DFT results

non-crystalline InGaZnO4 formed by cooling at 270 kelvin per picosecond, O atom (bonded to 1 In, 1 Ga and 2 Zn; to 2 In, 1 Ga and 1 Zn without the defect; 3.74 Å from the defect) at interstitial H (charge -1; as a hydroxyl; nearest metals Ga at 2.5 Å, Zn at 2.6 Å, Zn at 2.7 Å, In at 2.7 Å and Zn at 2.8 Å) by r2SCAN (remark: not checked against measurements; a learned potential made the glass; it may ionize in a larger cell; metals trap two of the electrons, and in HSE06 such forms are almost never as stable as charge +1; includes a lasting rearrangement of the glass; without the cell's charged background, about 0.2 eV higher per unit of positive charge; with the core hole its sign may differ) -> initial-state O 1s binding-energy shift (relative to its element's mean in the defect-free film) 0.08 eV, initial-state O 1s binding-energy shift (relative to the same atom without the defect) 0.34 eV